- Mo2SSeTe2, neutral Mo vacancy (next to 1 S, 2 Se and 3 Te) in a sheet, 36-atom cell, from the pure elements: r2SCAN+D3(BJ) formation enthalpy 4.78 eV
- YRhGa [Pnma], neutral Rh vacancy, 24-atom cell, from the pure elements: SG4 (remark: doubtful: it includes the strain energy of another functional's geometry) formation enthalpy 1.93 eV
- Mg4Bi3 [I-43d], neutral Mg vacancy, 28-atom cell, Bi-rich: r2SCAN formation enthalpy 0.75 eV
- AgLaBaS3 [#12], neutral lanthanum antisite on the silver site, supercell size: 36 atoms, reference: pure elements: MS1 (remark: doubtful: it includes the strain energy of another functional's geometry) formation enthalpy -2.09 eV
- UOSe [#129], neutral selenium vacancy defect, supercell size: 24 atoms, reference: pure elements: r2SCAN (remark: doubtful: it includes the strain energy of another functional's geometry) formation enthalpy -1.62 eV
- VTiCSi [#25], neutral native carbon interstitial, supercell size: 32 atoms, reference: pure elements: LDA (remark: doubtful: it includes the strain energy of another functional's geometry) formation enthalpy -0.02 eV
- HgNa2Br4 [#65], neutral mercury antisite on the sodium site, supercell size: 28 atoms, reference: pure elements: r2SCAN formation enthalpy 3.70 eV
- RbCsC2 [#62], neutral carbon vacancy defect, supercell size: 32 atoms, reference: pure elements: MACE-MPA-0+D3(BJ) (machine-learned potential) formation enthalpy 3.00 eV